First-principles data

formula & space group & system & theory & remark & result \\
\hline
Sc₇Ge₂Te₂ & #44 & neutral Te on the Ge site, 33-atom cell & r2SCAN & - & DOS within ~0.4 eV of E_F 0.885 states/eV per atom \\
mitrofanovite Pt₃Te₄ & - & substitutional Ir impurity at the Pt site (next to 3 Pt and 3 Te), 1 in 12 & PBEsol & - & DOS within ~0.4 eV of E_F 0.353 states/eV per atom \\
MgLa₂Ge₂ & #127 & neutral La on the Mg site, 30-atom cell & vdW-DF & - & DOS within ~0.4 eV of E_F 0.505 states/eV per atom \\
ScRh₄Ga₃ & #166 & neutral Ga vacancy (14-fold site), 32-atom cell & r²SCAN+SOC & - & DOS within ~0.4 eV of E_F 0.226 states/eV per atom \\
VZn₃Ga₃ & #166 & substitutional Ni impurity at the Zn site, 1 in 12 & PBEsol & - & DOS within ~0.4 eV of E_F 0.279 states/eV per atom \\
Pt₂NiAl₃ & #115 & substitutional Zn impurity at the Pt site, 1 in 8 & BEEF-vdW & - & DOS within ~0.4 eV of E_F 0.520 states/eV per atom \\
Mg₇InSn₂ & #139 & neutral Sn vacancy, 30-atom cell & MS0 & - & DOS within ~0.4 eV of E_F 0.333 states/eV per atom \\
Ag₉Ga₂Sn₁₆ & #8 & close pair & PBEsol & - & DOS within ~0.4 eV of E_F 0.397 states/eV per atom \\
YSc2Al & P4mm & In substituting for Al, 1 in 8 & r2SCAN & - & DOS within ~0.4 eV of E_F 1.137 states/eV per atom \\
WCr₄Al & #216 & neutral He at an interstitial site, 24-atom cell & PBEsol & - & DOS within ~0.4 eV of E_F 0.712 states/eV per atom \\
Pd₄AuCu₃ & #123 & substitutional Zn impurity at the Cu site (site 2 of 3), 1 in 12 & r2SCAN & - & DOS within ~0.4 eV of E_F 0.701 states/eV per atom \\
BaPdCu5P2 & P4/mmm & - & r2SCAN & - & DOS within ~0.4 eV of E_F 0.326 states/eV per atom \\
CoAuSn6 & R-3 & Al substituting for Co, 1 in 4 & r²SCAN+rVV10 & - & DOS within ~0.4 eV of E_F 0.426 states/eV per atom \\
Nb₃Ir & #223 & substitutional Cu impurity at the Nb site, 1 in 24 & r2SCAN & - & DOS within ~0.4 eV of E_F 0.679 states/eV per atom \\
HfTi4Se8Te2 & P-3m1 & Zr substituting for Ti (site 1 of 2), 1 in 12 & HSE06+D3(BJ) & - & DOS within ~0.4 eV of E_F 0.222 states/eV per atom \\
WMo₂VSe₈ & #25 & - & GFN1-xTB (tight binding) & doubtful: it relaxed to a cell whose proportions differ from the given one's by over 8% & DOS within ~0.4 eV of E_F 0.500 states/eV per atom \\
ordered Hf₀.₇₅Zr₀.₂₅N & #160 & - & rMS-RPBEl & - & DOS within ~0.4 eV of E_F 0.329 states/eV per atom \\
Sc₂ZrN₂ & #166 & substitutional In impurity at the Sc site, 1 in 14 & MS-PBEl & - & DOS within ~0.4 eV of E_F 0.496 states/eV per atom \\
Ti₆Zn₅CoN₂ & #8 & close pair & vdW-DF2 & - & DOS within ~0.4 eV of E_F 0.754 states/eV per atom \\
Pt₄Cu₃Al₃ & #1 & neutral Cu vacancy (next to 2 Al, 4 Cu and 5 Pt), 30-atom cell & r2SCAN & - & DOS within ~0.4 eV of E_F 0.383 states/eV per atom \\
Tl₆Cd₂BiSb & #6 & - & r2SCAN & - & DOS within ~0.4 eV of E_F 0.465 states/eV per atom \\
Ti₅Pt₃ & #193 & neutral Pt on the Ti site (15-fold site), 32-atom cell & r²SCAN+SOC & - & DOS within ~0.4 eV of E_F 0.936 states/eV per atom \\
Au5In6Sb4 & P1 & - & r²SCAN-L & - & DOS within ~0.4 eV of E_F 0.379 states/eV per atom \\
Ruddlesden–Popper Sr₄Cr₃O₁₀ & - & substitutional N impurity at the O site (site 2 of 4), 5% N & r²SCAN+rVV10 & not the ground state & DOS within ~0.4 eV of E_F 0.348 states/eV per atom; spin polarisation near the Fermi level 99.94 %; total spin magnetic moment of the cell 11 μB; highest spin magnetic moment among all atomic sites 1.932 μB \\
Ga₄NAs₃ & #38 & neutral As vacancy (site 2 of 2), 32-atom cell & PBEsol & - & DOS within ~0.4 eV of E_F 0.113 states/eV per atom \\
Zr₂Ir₃PtSi₄ & #115 & neutral Ir vacancy (5-fold site), 40-atom cell & PBEsol & - & DOS within ~0.4 eV of E_F 0.385 states/eV per atom \\
Co4NiCu & P-6 & neutral Co-on-Ni antisite, 36-atom cell & r²SCAN+rVV10 & - & DOS within ~0.4 eV of E_F 0.762 states/eV per atom; spin polarisation near the Fermi level -63.34 %; total spin magnetic moment of the cell 49.97 μB; highest spin magnetic moment among all atomic sites 1.968 μB \\
AuCu₄Sn₃ & #25 & - & PBEsol & - & DOS within ~0.4 eV of E_F 0.404 states/eV per atom \\
Zr4Zn3Al & P4/mmm & neutral Al-on-Zn antisite (site 1 of 2), 32-atom cell & optB88-vdW & - & DOS within ~0.4 eV of E_F 0.722 states/eV per atom \\
YPtAg₂ & #139 & neutral Ag vacancy, 36-atom cell & N12-SX & - & DOS within ~0.4 eV of E_F 0.249 states/eV per atom \\
Ta5MoN6 & P31m & P substituting for N (next to 5 Ta), 1 in 18 & PBEsol & - & DOS within ~0.4 eV of E_F 0.323 states/eV per atom \\
Al4Ni3Ag & P-4m2 & - & mBEEF & - & DOS within ~0.4 eV of E_F 0.336 states/eV per atom \\